Simulation summary

We ran HSE06 on the (11-20) facet of MnFe3Ni [R3m, rhombohedral] (t_film = 4.8 Å) and found that its calculated band gap is 0.00 eV.

We ran SCAN+rVV10 on Y4RhAl [F-43m, cubic] and found that its density of states within about 0.4 eV of the Fermi level is 0.787 states/eV per atom.

We ran r2SCAN on Al3Ga3N2P3As [Cm] and found that its mean distance from Ga to its nearest neighbour is 2.053 Å and its mean distance from Al to its nearest neighbour is 2.071 Å.

We ran BEEF-vdW on InNiO3 [Pnma, orthorhombic] and found that its net magnetic moment is 0.18 μB/atom.